Calculations on hexagonal tungsten diselenide (WSe₂) in P6̄m2 with r2SCAN meta-GGA (remark: signs depend on the cell's orientation) yield a second-harmonic generation coefficient d22 of 9.93 pm/V.